## atomic H adsorbed on Al-terminated θ-CuAl2(001) precovered with 2.2 hfac per nm², 1.83 nm² cell, hfac: hexafluoroacetylacetonate
rev-vdW-DF2 results
remark: this method missed its lab check on clean surfaces; the layer rearranges into a lower form than its reference; the search may have missed a lower arrangement of the layer
formation energy (against H2(g)): -0.17 eV

## O vacancy near the interface of HfO2/SiO2 on Si(001) (model 2), 2.8 Å into the amorphous SiO2 from interface 3, the second interface of SiO2 with HfO2, at a site bonded to 2 Si, Fermi level at the VBM of Si, against O2 molecules
DFT-r2SCAN results
remark: one site in one model; not checked against measurements
formation energy (charge 0): 5.64 eV

## SiH<sub>3</sub>SiH<sub>2</sub> adsorbed on the O-precovered (7.3 nm⁻²), Si-terminated (112) surface of tetragonal MoSi<sub>2</sub>, 1.24 nm² surface supercell
RPBE//rev-vdW-DF2 results
remark: the same calculation in rev-vdW-DF2 missed its lab check on clean surfaces; the surface itself rearranges; the layer rearranges into a lower form than its reference; may include a further rebuilding of the surface
formation energy (against SiH4(g) and H2(g)): -0.26 eV
change in adsorption energy from the clean surface (positive if weaker): 0.11 eV

## C adatom on Si-terminated TaSi<sub>2</sub>(10-12) at an Si precoverage of 15.7 nm⁻², 1.53 nm² surface supercell
RPBE//rev-vdW-DF2 results
remark: the same calculation in rev-vdW-DF2 missed its lab check on clean surfaces; the surface itself rearranges; the layer rearranges into a lower form than its reference; an adsorbed state may be short-lived; the layer has a lower arrangement that the search missed; the layer is metastable
formation energy (against CH4(g) and H2(g)): 2.34 eV

## NH2 adsorbed on Al/Cu-terminated η2-CuAl(001) (axes b < c < a)
optB88-vdW//rev-vdW-DF2 results
remark: the same calculation in rev-vdW-DF2 missed its lab check
formation energy (against NH3(g) and H2(g)): -1.37 eV

## interstitial Cl in a-InGaZnO<sub>4</sub> at a reduced density of 4.75 g/cm³, at a site where it is a chloride anion at net charge -1, Cl bound to Zn neighbors at 2.31 and 2.41 Å, electron chemical potential at the CBM, μ_Cl = ½μ(Cl<sub>2</sub>)
DD-PBE0 results
remark: a learned potential made the glass; not checked against measurements; one site in one model
formation energy (charge -1): -2.78 eV

## interstitial O near the monoclinic HfO<sub>2</sub>(001)/amorphous SiO<sub>2</sub> interface, 5.5 Å into amorphous SiO<sub>2</sub> from interface 1, bonded to 1 O at charge +2 and to 2 Si at charge -2, E<sub>F</sub> at the VBM of monoclinic HfO<sub>2</sub>, O<sub>2</sub> molecule reference
DFT-HSE06 results
remark: one site in one model; includes a wider rearrangement of the stack; its depth differs with its charge; not checked against measurements
formation energy (charge -1): 4.59 eV

## H interstitial near the amorphous La<sub>2</sub>O<sub>3</sub>/amorphous SiO<sub>2</sub> interface, within amorphous SiO<sub>2</sub>, 4.2 Å off interface 1, attached to 1 O in charge state q = +1, to 1 Si in charge state q = -1, electron chemical potential at the VBM of a-La<sub>2</sub>O<sub>3</sub>, H<sub>2</sub> molecules as reference
DFT-HSE06 results
remark: one site in one model; not checked against measurements
formation energy (charge 0): 2.26 eV